DFT results

Crystal & Space group & Case & Method & Result \\
\hline
SrNi2ZnF8 & Cmmm & - & r2SCAN+rVV10 & theoretical maximum bandgap in the neighbourhood of the Fermi energy 3.010 eV; theoretical energy separation between the highest filled and lowest empty states 3.010 eV \\
La4SnSe3 & I4/mmm & - & PBEsol & C$_{33}$ 174.0 GPa; C$_{44}$ 19.45 GPa; Hill-averaged Poisson ratio 0.278; longitudinal wave velocity of the polycrystalline aggregate 4.194 km s⁻¹; aggregate shear-wave velocity V$_S$ 2.326 km s⁻¹; θ$_D$ from elastic constants 251.0 K \\
Ti$_5$Ru$_6$Al & Immm & (001) facet, 12.9 Å thick layer & PBEsol & specific surface energy 2.95 J/m2 \\
NiPO4 & I41md & - & WC & CBM effective mass 1.41 m_0 \\